Computed values

We ran r2SCAN+U+rVV10 on Br₆RbSnV in No. 149 and found that its convex hull distance ΔE_hull is 73 meV atom⁻¹, its volumetric mass density is 3.86 g/cm3 and its heat of formation with spin-orbit effects included is -1.163 eV per atom.
We ran r2SCAN on Gd(SO4)(OH) in P21/c and found that its net magnetic moment μ is 0.00 μB/atom.
As measured, CrCuSe4Sn (cubic, Fd-3m) has a band gap of 0.5 eV. When CrCuSe₄Sn in No. 74 is calculated with r2SCAN, the computed bandgap energy is 0.19 eV.
We ran r2SCAN on Cs2AgH3 in C2/c and found that its energy separation between the two highest valence bands is 0.01 eV.